Computed values

Q: What does r2SCAN meta-GGA give for interstitial N at the coincidence interface of tetragonal MoSi2(110) with O-terminated α-quartz SiO2(0001) (one impurity atom per 1.59 nm², near-coincidence match of 9:7 surface cells, in-plane rotation 19°, misfit accommodated by straining SiO2 4.4% and 4%) (remark: not checked against measurements; an idealized interface, with no sites tried inside the SiO2; the partner has distorted)?
A: The lowest segregation energy relative to an interstitial site in bulk MoSi2 (negative = favored) is -4.24 eV.

Task: estimate the RPBE result for interstitial fluorine at the coincidence interface of MoSi2(110) (tetragonal) with Ru(0001) (A = 1.24 nm² per solute, coincidence lattice of 7:19 surface meshes, azimuthal rotation 4.2°, Ru strained by 1.6% and 1.3%) (remark: not checked against measurements; an idealized interface, with no sites tried inside the Ru).
Answer: lowest segregation energy relative to an interstitial site in bulk MoSi2 (negative = favored) -2.12 eV

Task: estimate the r2SCAN meta-GGA result for interstitial B at the (103)[010] symmetric tilt grain boundary in C11b MoSi2 (solute concentration at the boundary of 1 atom/0.99 nm²) (remark: not checked against measurements).
Answer: lowest segregation energy relative to an interstitial site in bulk MoSi2 (negative = favored) -0.52 eV